Computed values

| Compound | Space group | System | Method | Remark | Energy of formation [eV per atom] |
|---|---|---|---|---|---|
| Li2 O6 Si2 Zn1 | P2 | - | PBE+D3 | - | -2.36 |
| Co2 O6 Sn1 Ti1 | R3 | - | DFT (PBEsol) | - | -1.64 |
| BaSrH3NSe6 | P-62c | - | DFT (PBE) | - | -0.46 |
| S6 Se1 Sn2 Ta2 Te1 | P3m1 | - | rVV10 | - | -0.62 |
| ordered Hf0.75Zr0.25N | Imm2 | - | r2SCAN meta-GGA | doubtful: it includes the strain energy of another functional's geometry | -1.95 |
| S1 Se2 Te1 Ti2 | P3m1 | - | rev-vdW-DF2 | doubtful: it includes the strain energy of another functional's geometry | -0.98 |
| Ge3 S1 Se1 Te1 | Cm | - | r2SCAN meta-GGA | doubtful: it includes the strain energy of another functional's geometry | -0.10 |
| H2 Pd2 Th1 | P6/mmm | - | r²SCAN+SOC | doubtful: it includes the strain energy of another functional's geometry | -0.56 |
| Ge1 Mo1 Si1 | I4mm | - | r2SCAN meta-GGA | doubtful: it includes the strain energy of another functional's geometry | -0.26 |
| Hf1 N8 Pb2 Si3 | Pm | - | DFT (PBEsol) | doubtful: it includes the strain energy of another functional's geometry | -0.52 |
| beta-Sn3N4 | P6_3/m | - | revPBE | doubtful: it includes the strain energy of another functional's geometry | 0.47 |
| Pd3Ru2PtSi3 | Amm2 | - | DFT (PBE) | doubtful: it includes the strain energy of another functional's geometry | -0.50 |
| ordered Sn0.25Ge0.75F2 | C2 | - | SevenNet-0 (machine-learned potential) | - | -2.14 |
| SnGeBi4Te8 | C2/m | sheet, 1 layer | DFT-LDA | doubtful: it includes the strain energy of another functional's geometry | -0.15 |
| InSc2AlO6 | R3 | - | r2SCAN meta-GGA | doubtful: it includes the strain energy of another functional's geometry | -3.19 |
| YScNb2O8 | P2 | - | SevenNet-0 (machine-learned potential) | - | -3.07 |
| Cl2 Y1 Zr1 | R3m | freestanding sheet, layer number N = 1 | PET-OMat-S (machine-learned potential) | doubtful: it includes the strain energy of another functional's geometry | -1.48 |
| TaSSe | P63mc | sheet, 1 layer | optB86b-vdW | doubtful: it includes the strain energy of another functional's geometry | -0.93 |
| Se2 Zr1 | P2_1/c | - | r2SCAN meta-GGA | doubtful: it includes the strain energy of another functional's geometry | -1.46 |
| ZrSnSe4 | C2/m | sheet, 1 layer | DFT-LDA | - | -0.73 |
| Al1 Cu6 Sn1 | Pmm2 | - | DFT-LDA | doubtful: it includes the strain energy of another functional's geometry | -0.07 |
| Bi2 Ge1 Te4 | R-3m | freestanding sheet, layer number N = 1 | DFT-LDA | - | -0.12 |
| Ge2 Pd1 Pt3 Si2 | Cc | - | DFT (PBE) | - | -0.56 |
| Br1 P1 Zn2 | P3m1 | freestanding sheet, layer number N = 1 | PBE+D3(BJ) | - | -0.34 |